When a N interstitial in gallium(III) nitride (charge +1, spin 1, about Cs symmetry, nucleus: N with 1 N at 1.26 Å and 2 Ga at 1.96 Å, part of the defect and with the most spin, mean of 2 alike) is calculated with HSE06, the isotropic part of the nitrogen-14 hyperfine tensor is 12.1 MHz, the dipolar hyperfine coupling T of ¹⁴N (A∥ = A<sub>iso</sub> + 2T) is 12.8 MHz, the quadrupolar coupling constant C<sub>Q</sub> for nitrogen-14 is 0.60 MHz, the EFG asymmetry parameter η is 0.46, the net unpaired spin inside the atomic Voronoi polyhedron is 0.807 electrons and the s-orbital spin population in the atom's PAW sphere is 0.018 electrons. We ran r2SCAN on HSE06 geometries on Mg on Si's site next to interstitial H in beta-Si3N4 (P63/m) (charge 0, spin 1/2, about Cs symmetry, nucleus: N with 2 Si at 1.73 to 1.74 Å and 1 Mg at 1.94 Å, with the most spin) (remark: in a test radical the isotropic part was over 25% off the all-electron value) and found that its isotropic part of the nitrogen-14 hyperfine tensor is 40.9 MHz and its dipolar hyperfine coupling T of ¹⁴N (A∥ = A<sub>iso</sub> + 2T) is 32.9 MHz. When a complex of a N-site vacancy and the H interstitial in aluminum nitride (charge -1, spin 1/2, about C1 symmetry, nucleus: N with 4 Al at 1.87 to 1.90 Å, 1.9 Å from the atom with the most spin) is calculated with PBEsol on HSE06 geometries, the isotropic part of the nitrogen-14 hyperfine tensor is 24.1 MHz, the dipolar hyperfine coupling T of ¹⁴N (A∥ = A<sub>iso</sub> + 2T) is 2.38 MHz, the quadrupolar coupling constant C<sub>Q</sub> for nitrogen-14 is -0.10 MHz and the net unpaired spin inside the atomic Voronoi polyhedron is 0.056 electrons.